| compound | space group | method | result |
|---|---|---|---|
| WPd9Cu2 | P4/mmm | r2SCAN | EFG tensor eigenvalue Vzz for Cu 0.65 ×10²¹ V/m²; asymmetry parameter of the electric field gradient at Cu 0.00; Cu quadrupolar coupling magnitude 3.45 MHz; highest-frequency Cu NQR line 1.73 MHz |
| Li2CuH3 | C2/c | r2SCAN | EFG tensor eigenvalue Vzz for Cu 3.14 ×10²¹ V/m²; asymmetry parameter of the electric field gradient at Cu 0.30; Cu quadrupolar coupling magnitude 16.7 MHz; highest-frequency Cu NQR line 8.46 MHz |
| TlScF4 | C2/c | r2SCAN | EFG tensor eigenvalue Vzz for Tl -8.78 ×10²¹ V/m²; asymmetry parameter of the electric field gradient at Tl 0.68; EFG tensor eigenvalue Vzz for Sc -3.89 ×10²¹ V/m²; asymmetry parameter of the electric field gradient at Sc 0.03; Sc quadrupolar coupling magnitude 20.7 MHz; highest-frequency Sc NQR line 4.44 MHz |
| Ta6Mo | I4/mmm | r2SCAN | EFG tensor eigenvalue Vzz for Mo -1.63 ×10²¹ V/m²; asymmetry parameter of the electric field gradient at Mo 0.00; Mo quadrupolar coupling magnitude 0.867 MHz; highest-frequency Mo NQR line 0.260 MHz |
| MgAg6In2 | P42/mnm | r2SCAN | EFG tensor eigenvalue Vzz for Mg 0.24 ×10²¹ V/m²; asymmetry parameter of the electric field gradient at Mg 0.52; Mg quadrupolar coupling magnitude 1.14 MHz; highest-frequency Mg NQR line 0.327 MHz; EFG tensor eigenvalue Vzz for In 0.48 ×10²¹ V/m²; asymmetry parameter of the electric field gradient at In 0.06 |
| CaPdSb | Pnma | r2SCAN | EFG tensor eigenvalue Vzz for Ca 0.42 ×10²¹ V/m²; asymmetry parameter of the electric field gradient at Ca 0.36; Ca quadrupolar coupling magnitude 0.410 MHz; highest-frequency Ca NQR line 0.087 MHz; EFG tensor eigenvalue Vzz for Pd 4.17 ×10²¹ V/m²; asymmetry parameter of the electric field gradient at Pd 0.13 |
| BaAgTaSe4 | P21/m | r2SCAN+rVV10 | EFG tensor eigenvalue Vzz for Ta -12.0 ×10²¹ V/m²; asymmetry parameter of the electric field gradient at Ta 0.37; Ta quadrupolar coupling magnitude 920 MHz; highest-frequency Ta NQR line 194 MHz |
| C14H18ClNO2 | P-1 | r2SCAN+rVV10 | EFG tensor eigenvalue Vzz for N -10.8 ×10²¹ V/m²; asymmetry parameter of the electric field gradient at N 0.03; N quadrupolar coupling magnitude 5.32 MHz; highest-frequency N NQR line 4.03 MHz; EFG tensor eigenvalue Vzz for Cl 34.3 ×10²¹ V/m²; asymmetry parameter of the electric field gradient at Cl 0.10 |
| La12RhIr6 | R-3 | r2SCAN | EFG tensor eigenvalue Vzz for Rh -7.08 ×10²¹ V/m²; asymmetry parameter of the electric field gradient at Rh 0.00 |
| YCo3Cu2 | P6/mmm | r2SCAN | EFG tensor eigenvalue Vzz for Cu -5.82 ×10²¹ V/m²; asymmetry parameter of the electric field gradient at Cu 0.00; Cu quadrupolar coupling magnitude 31.0 MHz; highest-frequency Cu NQR line 15.5 MHz |
| Sr2LaPt4Ga3 | P-4m2 | r2SCAN | EFG tensor eigenvalue Vzz for Sr 2.73 ×10²¹ V/m²; asymmetry parameter of the electric field gradient at Sr 0.57; Sr quadrupolar coupling magnitude 20.1 MHz; highest-frequency Sr NQR line 3.26 MHz; EFG tensor eigenvalue Vzz for La 19.2 ×10²¹ V/m²; asymmetry parameter of the electric field gradient at La 0.00 |
| BaRuZn2In | P4/mmm | r2SCAN | EFG tensor eigenvalue Vzz for Ba -0.90 ×10²¹ V/m²; asymmetry parameter of the electric field gradient at Ba 0.00; Ba quadrupolar coupling magnitude 5.14 MHz; highest-frequency Ba NQR line 2.57 MHz; EFG tensor eigenvalue Vzz for Zn -10.8 ×10²¹ V/m²; asymmetry parameter of the electric field gradient at Zn 0.02 |
| WSb3(PO4)6 | R3 | r2SCAN+U | EFG tensor eigenvalue Vzz for W 1.55 ×10²¹ V/m²; asymmetry parameter of the electric field gradient at W 0.00 |
| VRhPd | I4mm | r2SCAN | EFG tensor eigenvalue Vzz for V 0.96 ×10²¹ V/m²; asymmetry parameter of the electric field gradient at V 0.09; V quadrupolar coupling magnitude 1.20 MHz; highest-frequency V NQR line 0.257 MHz; EFG tensor eigenvalue Vzz for Rh 5.42 ×10²¹ V/m²; asymmetry parameter of the electric field gradient at Rh 0.08 |
| MgCr2F12 | P-1 | r2SCAN+U+rVV10 | EFG tensor eigenvalue Vzz for Mg -0.48 ×10²¹ V/m²; asymmetry parameter of the electric field gradient at Mg 0.90; Mg quadrupolar coupling magnitude 2.33 MHz; highest-frequency Mg NQR line 0.627 MHz; EFG tensor eigenvalue Vzz for Cr 10.7 ×10²¹ V/m²; asymmetry parameter of the electric field gradient at Cr 0.45 |
| SrCeCuSeS2 | Cmcm | r2SCAN | EFG tensor eigenvalue Vzz for Sr -3.44 ×10²¹ V/m²; asymmetry parameter of the electric field gradient at Sr 0.66; Sr quadrupolar coupling magnitude 25.4 MHz; highest-frequency Sr NQR line 4.07 MHz; EFG tensor eigenvalue Vzz for Cu -1.95 ×10²¹ V/m²; asymmetry parameter of the electric field gradient at Cu 0.81 |
| LaCuZn | C2/m | r2SCAN | EFG tensor eigenvalue Vzz for La -4.78 ×10²¹ V/m²; asymmetry parameter of the electric field gradient at La 0.65; La quadrupolar coupling magnitude 23.8 MHz; highest-frequency La NQR line 4.88 MHz; EFG tensor eigenvalue Vzz for Cu 7.34 ×10²¹ V/m²; asymmetry parameter of the electric field gradient at Cu 0.21 |
| EuMnBi2 | I4/mmm | r2SCAN+rVV10 | EFG tensor eigenvalue Vzz for Eu 1.03 ×10²¹ V/m²; asymmetry parameter of the electric field gradient at Eu 0.10; Eu quadrupolar coupling magnitude 22.4 MHz; highest-frequency Eu NQR line 6.72 MHz; EFG tensor eigenvalue Vzz for Mn 1.04 ×10²¹ V/m²; asymmetry parameter of the electric field gradient at Mn 0.09 |
| Ag3CuPd3O8 | C2/m | r2SCAN+U | EFG tensor eigenvalue Vzz for Cu 19.0 ×10²¹ V/m²; asymmetry parameter of the electric field gradient at Cu 0.17; Cu quadrupolar coupling magnitude 101 MHz; highest-frequency Cu NQR line 50.9 MHz |
| RhPdAl2 | P4/mmm | r2SCAN | EFG tensor eigenvalue Vzz for Rh 2.74 ×10²¹ V/m²; asymmetry parameter of the electric field gradient at Rh 0.00; EFG tensor eigenvalue Vzz for Pd 0.93 ×10²¹ V/m²; asymmetry parameter of the electric field gradient at Pd 0.00; Pd quadrupolar coupling magnitude 14.9 MHz; highest-frequency Pd NQR line 4.46 MHz |
| Sc8IrSn2 | C2/m | r2SCAN | EFG tensor eigenvalue Vzz for Sn 11.2 ×10²¹ V/m²; asymmetry parameter of the electric field gradient at Sn 0.29 |
| CaLaCuAl7 | P4mm | r2SCAN | EFG tensor eigenvalue Vzz for Ca 1.16 ×10²¹ V/m²; asymmetry parameter of the electric field gradient at Ca 0.00; Ca quadrupolar coupling magnitude 1.14 MHz; highest-frequency Ca NQR line 0.245 MHz; EFG tensor eigenvalue Vzz for La 5.81 ×10²¹ V/m²; asymmetry parameter of the electric field gradient at La 0.00 |
| V2Ru3Rh3 | Pmmm | r2SCAN | EFG tensor eigenvalue Vzz for V 0.42 ×10²¹ V/m²; asymmetry parameter of the electric field gradient at V 0.93; V quadrupolar coupling magnitude 0.527 MHz; highest-frequency V NQR line 0.103 MHz |
| In3HfBr7 | Cm | r2SCAN+rVV10 | EFG tensor eigenvalue Vzz for Hf -2.09 ×10²¹ V/m²; asymmetry parameter of the electric field gradient at Hf 0.93; Hf quadrupolar coupling magnitude 170 MHz; highest-frequency Hf NQR line 33.0 MHz |